Simulation summary

TiMn4Al8 [I4/mmm]; MACE-MPA-0 (machine-learned potential) (remark: without LO-TO splitting); highest phonon wavenumber at q = 0 (without LO–TO splitting) 346 cm^-1
Ba2TiSnO6 [P4/mmm]; GGA-PBE; lattice constant a 5.803 Å; cell parameter along the c axis 4.126 Å; crystallographic density Dx 6.421 g/cm³; avg. NN distance rNN 2.197 Å
Al2B2N3Sb [P-6m2]; rev-vdW-DF2; atomic volume 14.3 Å³ per atom
Ni5Pd3 [I4/mmm], +1% biaxial strain in the (001) plane, other dimensions held; GGA-PBEsol; net magnetization 0.58 μ_B/atom